{"formula": "Si5C3", "sg": "P-43m", "case": "Mn substituting for Si (next to 4 Si), 1 in 20", "xc": "LAK", "remark": "doubtful: the moment doesn't fit the electron count, so bands are partly filled on this k-mesh", "total magnetization of the cell [μB]": 1.963, "highest spin magnetic moment among all atomic sites [μB]": 2.415}
{"formula": "Cs2PdF6", "sg": "Fm-3m", "xc": "DFT-PBEsol", "one-third of the trace of the high-frequency dielectric tensor": 2.385, "mean long-wavelength refractive index": 1.544, "optical anisotropy Δn (ne − no)": 0.000}
{"formula": "TaNbC2", "sg": "P-6m2", "case": "(11-20) surface, 4.5 Å film", "xc": "DFT-PBEsol", "vacuum work function [eV]": 4.0}
{"formula": "ZrB12", "sg": "Fm-3m", "case": "(001) surface, 11.1 Å film", "xc": "DFT-PBE", "vacuum work function [eV]": 5.2}
{"formula": "disodium tellurite", "sg": "#147", "xc": "MACE-MPA-0 (machine-learned potential)", "bulk elastic modulus [GPa]": 31}
{"formula": "NbSe2", "sg": "P63/mmc", "case": "sheet, 1 layer", "xc": "PBE+D3(BJ)", "vacuum work function [eV]": 4.9}
{"formula": "AgPt", "sg": "#123", "xc": "DFT-PBEsol", "volume per atom [Å3/atom]": 16}
{"formula": "TaNbN", "sg": "#156", "xc": "DFT-PBEsol", "bulk elastic modulus [GPa]": 270}
{"formula": "Fe", "sg": "Fm-3m", "case": "(110) surface, 6.0 Å film", "xc": "DFT (LDA)", "remark": "doubtful", "electronic DOS in a window of about ±0.2 eV centered on the Fermi energy [states/eV per atom]": 1.961}
{"formula": "NiTeSe", "sg": "#156", "xc": "DFT (LDA)", "ΔHf [eV per atom]": -0.2}
{"formula": "L12 TiPd₃", "case": "(111) surface, 4.5 Å slab", "xc": "SevenNet-l3i5 (machine-learned potential)", "γ_surf [J m⁻²]": 1.1}
{"formula": "BaNi₂As₂", "sg": "#12", "xc": "DFT-PBE", "minimum distance between any two atoms [Å]": 2.351}
{"formula": "Ti₈C₅", "sg": "#166", "case": "neutral vacant C site (site 2 of 3), 26 atoms per supercell", "xc": "DFT-PBEsol", "electronic DOS in a window of about ±0.4 eV centered on the Fermi energy [states/eV per atom]": 0.505}
{"formula": "ordered Sn₀.₅Ge₀.₅", "sg": "#51", "case": "(001) surface, d_slab = 6.3 Å, hydrogen termination", "xc": "DFT (r2SCAN)", "ionization potential [eV]": 5.1}
{"formula": "ordered PbSe₀.₅Te₀.₅", "sg": "#166", "case": "(112̄0) surface, 9.0 Å slab", "xc": "DFT-PBE", "conduction band minimum below the vacuum level [eV]": 3.8}
{"formula": "spinel cadmium chromite", "sg": "#227", "case": "Ga atom occupying a Cd lattice site, site fraction 1/4", "xc": "SCAN", "remark": "doubtful: it includes the strain energy of another functional's geometry", "energy of substitution [eV]": 0.4}